With DFT (PBEsol), we obtain for CsTaOI3Br [#1] (remark: doubtful: it includes the strain energy of another functional's geometry) an energy of formation of -1.54 eV/atom.
With DFT (PBEsol), we obtain for BaMgAg2Al [#119] an energy of formation of -0.22 eV/atom.
Calculations on LaCu2Zn3 [#191] with hybrid DFT (HSE06) (remark: doubtful: it includes the strain energy of another functional's geometry) yield an energy of formation of -0.31 eV/atom.
With SCAN+rVV10, we obtain for Zr6Ti4CuAg [#139] an energy of formation of -0.02 eV/atom.
With r²SCAN+rVV10, we obtain for FeMo5Ge2 [#115] (remark: doubtful: it includes the strain energy of another functional's geometry) an energy of formation of -0.05 eV/atom.
With TM, we obtain for InGa5P5As [P3m1] (remark: doubtful: it includes the strain energy of another functional's geometry) an energy of formation of -0.30 eV/atom.
Calculations on InAlTe3 [#12] with MACE-MPA-0+D3(BJ) (machine-learned potential) yield an energy of formation of -0.25 eV/atom.
Calculations on ScRhAg2 [#139] with DFT (LDA) yield an energy of formation of -0.45 eV/atom.
With optB86b-vdW, we obtain for CaCdBi [#139] an energy of formation of -0.53 eV/atom.
With r²SCAN+D3(BJ), we obtain for ordered InTe0.25Se0.25S0.5 [#8] an energy of formation of -0.64 eV/atom.
Calculations on Rb2YGaBr6 [#148] with PET-OMAD-S (machine-learned potential) yield an energy of formation of -1.69 eV/atom.
Calculations on ZrGe2C3 [Imm2] with vdW-DF2 (remark: doubtful: it includes the strain energy of another functional's geometry) yield an energy of formation of 0.36 eV/atom.
With DFT (PBEsol), we obtain for BaSrMg [#216] an energy of formation of 0.15 eV/atom.
Calculations on GaAl4As4Bi [#119] with mBEEF yield an energy of formation of -0.44 eV/atom.
With WC, we obtain for Sc2ZrPdPt2 [C2/c] (remark: doubtful: it includes the strain energy of another functional's geometry) an energy of formation of -1.05 eV/atom.
With DFT (LDA), we obtain for WRu3AlGa [#139] (remark: doubtful: it includes the strain energy of another functional's geometry) an energy of formation of -0.36 eV/atom.